Ga5PAs4 (R3m, No. 160) / DFT (PBEsol) / electron effective mass m* 0.04 m_0
Zn3S2Se (Cm, No. 8), neutral Zn self-interstitial (Zn_i), under +1.2% of biaxial strain in the (11-20) plane ({110} on the underlying cubic axes), 24-atom cell, from the pure elements / PET-OMAD-S+D3(BJ) (machine-learned potential) / defect formation enthalpy ΔH_f 2.60 eV
BeGeAs2 (R3m), (11-20) surface, 9.7 Å film / DFT (PBE) / surface energy 0.71 J m-2
brookite (titanium dioxide), (010) surface plane, 9.2 Å film / DFT (r2SCAN) / computed direct band gap 2.975 eV [measured: bulk TiO2 (brookite, Pbca): band gap 3.26 eV]
MgPtHgSi (P6_3mc, No. 186), Zn on the Hg site (Zn_Hg), 1 in 8 / DFT (PBE) / a-axis length 4.307 Å / unit-cell edge length c 8.995 Å / ⟨d⟩ from the doped site to its 11 NNs 2.827 Å / change in average atomic volume -1.146 %
LaH2F (11-20) (P6/mmm, No. 191), 4.1 Å film / DFT (PBE) / electron affinity χ 1.48 eV
YScGaAl3N6 (C2, No. 5) / HSEsol / computed band gap E_g 2.88 eV
AuCuSn2, (010) film, about 11 Å thick ({0001} on the underlying hexagonal axes) / DFT (PBE) / a-axis length 4.342 Å / lattice parameter b 7.452 Å / mean NN distance 2.678 Å / thickness excluding van der Waals radii 10.37 Å
HgZnSe2 (R3m, No. 160), Ga on the Hg site (Ga_Hg), 1 in 7 / DFT (PBE) / a-axis length 4.205 Å / unit-cell edge length c 20.97 Å / ⟨d⟩ from the doped site to its 4 NNs 2.484 Å / change in average atomic volume -1.174 %
β-silicon carbide (110), 15.4 Å film, hydrogen-capped / optB88-vdW / excess energy per unit surface area vs. the bulk and free H2 molecules 0.014 J m-2
VHfS4 (P2/m) / PBE+D3(BJ) / total magnetic moment per atom 0.17 μ_B/atom
AlIn3P2As2 (Pm, No. 6), neutral Al vacancy defect (Vac_Al), 32-atom cell, from the pure elements / DFT (PBEsol) / defect formation enthalpy ΔH_f 4.35 eV
TaVN2 (P-6, No. 174) / DFT (r2SCAN) / electronic density of states near the Fermi level (within about 0.4 eV) 0.204 states/eV per atom
Ta6Mo (C2/m), (001) surface, 7.2 Å film / DFT (PBEsol) / work function 3.83 eV
Y2CoGa8 (P4/mmm, No. 123), neutral Ga vacancy defect (Vac_Ga) (site 2 of 3), 33-atom cell / DFT (PBE) / average outward breathing displacement of the defect's nearest neighbours -0.031 Å / largest displacement magnitude among host-lattice atoms 0.143 Å
W6C5 (010) (C2/m, No. 12), 9.1 Å film / DFT (PBE) / work function 4.70 eV